formula, case, functional, remark, Hf 4f7/2 CLS relative to the substrate component [eV]
amorphous HfO2 bearing 6.7 fluorine atoms per square nanometer, "surface Hf atom (bonded to 3 O and 3 F, and to O of the adsorbate; 2.7 Å below the adsorbate-free surface's top heavy atom) beside intact adsorbed MeOH, 0.84 nm⁻² coverage", PBEsol ΔSCF on r2SCAN+rVV10 geometries, "its lab check passed, but had no case like this; one small patch, and a learned potential made the glass; the surface is metastable, as it has a lower form; a bond of the surface opens; less sure for a transition metal in a compound", 0.63